Task: estimate the GGA-PBEsol result for orthorhombic tridymite (silicon(IV) oxide) (space group C222_1, orthorhombic) ((100) biaxial strain, ε = -1%).
Answer: energy relative to the unstrained structure 0.778 meV atom⁻¹ and average in-plane stress (σ_xx + σ_yy)/2 (tensile > 0) -0.836 GPa

Task: estimate the SevenNet-0 (machine-learned potential) result for Cd3ZnSeTe3 (space group R3m, rhombohedral).
Answer: C44 9.70 GPa, ν_VRH 0.372, polycrystalline longitudinal sound velocity 2.982 km/s, v_t (polycrystal) 1.346 km/s and Debye temperature (elastic) 141.0 K

Task: estimate the r2SCAN+rVV10 result for Pd4Pt2Ge3 (space group Amm2, orthorhombic) (remark: doubtful: it includes the strain energy of another functional's geometry).
Answer: enthalpy of formation -0.52 eV atom⁻¹

Q: What does GGA-PBEsol give for CaLa2GeO (space group P4/mmm, tetragonal)?
A: The basal-plane ρλ is 13.05 10⁻¹⁶ Ω m², the ρλ product along [001] is 13.18 10⁻¹⁶ Ω m², the ν_VRH is 0.292, the polycrystalline longitudinal sound velocity is 4.524 km/s, the v_t (polycrystal) is 2.453 km/s and the Debye temperature (elastic) is 288.0 K.